First-principles data

Ba2MgO3 in C2/c, (001) surface, 18.7 Å film
functional: r2SCAN+D3(BJ)
γ_surf: 0.9 J/m^2

ordered SnS0.2Te0.8 in R-3m, #166, (11-20) surface plane, 6.6 Å film
functional: PET-MAD-S 1.6 (machine-learned potential)
γ_surf: 0.4 J/m^2

CaAuInGa in C2/m, #12, (100) surface plane, 15.6 Å film
functional: HSE06
remark: doubtful: it includes the strain energy of another functional's geometry
γ_surf: 0.8 J/m^2

rock-salt silver monobromide, (110) surface plane, 14.0 Å film
functional: PBEsol
γ_surf: 0.4 J/m^2

Y2Hf2N3 in C2/m, #12, (001) surface plane, 5.5 Å film
functional: r2SCAN+SOC
remark: doubtful: it includes the strain energy of another functional's geometry
γ_surf: 1.9 J/m^2

MgLaSn in P4/nmm, #129, (100) surface plane, 13.8 Å film
functional: MACE-MPA-0 (machine-learned potential)
γ_surf: 0.8 J/m^2

LiYbCu2P2 in P-3m1, (10-10) surface, 3.4 Å film
functional: SevenNet-0 (machine-learned potential)
γ_surf: 1.3 J/m^2

K2Ag2GeSe4 in Fddd, #70, (010) surface plane, 6.8 Å film
functional: PET-OMAD-S (machine-learned potential)
γ_surf: 0.2 J/m^2

PdNi5 in P-6m2, #187, (11-20) surface plane, 3.8 Å film
functional: vdW-DF-C09
remark: doubtful: it includes the strain energy of another functional's geometry
γ_surf: 2.8 J/m^2

Y3Se2S2 in C2/m, (001) surface, 20.4 Å film
functional: MACE-MPA-0 (machine-learned potential)
γ_surf: 0.5 J/m^2

Rb2VF2Cl4 in C2/m, #12, (110) surface plane, 22.4 Å film
functional: CHGNet 0.3.0+D3(BJ) (machine-learned potential)
γ_surf: 0.2 J/m^2

Zr2S3 in R-3, #148, (11-20) surface plane, 12.3 Å film
functional: HSE06
remark: doubtful: it includes the strain energy of another functional's geometry
γ_surf: 0.8 J/m^2

Pt3Cu2In in Cmmm, #65, (010) surface plane, 12.1 Å film
functional: HSE06
remark: doubtful: it includes the strain energy of another functional's geometry
γ_surf: 1.4 J/m^2

Sr2NiO3Cl in P4/nmm, #129, (100) surface plane, 5.7 Å film
functional: HSE06
remark: doubtful: it includes the strain energy of another functional's geometry
γ_surf: 0.8 J/m^2

Co2PdNi3 in C2/m, #12, (100) surface plane, 8.2 Å film
functional: HSE06
remark: doubtful: it includes the strain energy of another functional's geometry
γ_surf: 1.4 J/m^2

cesium magnesium triiodide in P63/mmc, #194, (10-10) surface plane, 14.1 Å film
functional: PBEsol
γ_surf: 0.1 J/m^2

Ba2MgB2S6 in C2/m, #12, (100) surface plane, 9.9 Å film
functional: r2SCAN
γ_surf: 0.5 J/m^2

Zr2PdH2 in I4/mmm, #139, (100) surface plane, 9.5 Å film
functional: PBEsol
γ_surf: 1.9 J/m^2

Ni6Zn2N in Fm-3m, (111) surface, 12.5 Å film
functional: PET-OMat-S (machine-learned potential)
γ_surf: 1.7 J/m^2

Co3Cu5 in R-3m, #166, (11-20) surface plane, 3.7 Å film
functional: MACE-MPA-0 (machine-learned potential)
γ_surf: 1.9 J/m^2

Ti2NbAl3 in Cmmm, #65, (100) surface plane, 9.9 Å film
functional: r2SCAN
γ_surf: 1.8 J/m^2

Th2N2S in P-3m1, #164, (11-20) surface plane, 8.0 Å film
functional: r2SCAN
γ_surf: 1.3 J/m^2

Ti3MoN2 in C2/m, #12, (100) surface plane, 8.5 Å film
functional: HSEsol
remark: doubtful: it includes the strain energy of another functional's geometry
γ_surf: 2.0 J/m^2

NiAu2 in I4/mmm, #139, (110) surface plane, 8.0 Å film
functional: MACE-MPA-0 (machine-learned potential)
γ_surf: 1.1 J/m^2

Ag3CuIn3 in P63/mmc, #194, (10-10) surface plane, 14.4 Å film
functional: PBEsol
γ_surf: 0.7 J/m^2

Ti2WCu in P4/mmm, (110) surface, 4.5 Å film
functional: HSE06
remark: doubtful: it includes the strain energy of another functional's geometry
γ_surf: 2.2 J/m^2

Cd4HgS4Se in Imm2, (010) surface, 8.3 Å film
functional: r2SCAN+SOC
remark: doubtful: it includes the strain energy of another functional's geometry
γ_surf: 0.4 J/m^2

ScAl2 in P6/mmm, #191, (11-20) surface plane, 13.4 Å film
functional: HSE06
remark: doubtful: it includes the strain energy of another functional's geometry
γ_surf: 1.3 J/m^2

CdZn2S3 in P31m, #157, (10-10) surface plane, 11.7 Å film
functional: SG4
remark: doubtful: it includes the strain energy of another functional's geometry
γ_surf: 0.4 J/m^2

Ti2ZnSn in I4/mmm, #139, (100) surface plane, 8.0 Å film
functional: PBEsol
γ_surf: 1.6 J/m^2

W2MoCo3 in Pmm2, (110) surface, 6.4 Å film
functional: HSE06
remark: doubtful: it includes the strain energy of another functional's geometry
γ_surf: 2.8 J/m^2

Mg3Y2Au4 in P-3m1, #164, (10-10) surface plane, 4.1 Å film
functional: MS0
remark: doubtful: it includes the strain energy of another functional's geometry
γ_surf: 1.2 J/m^2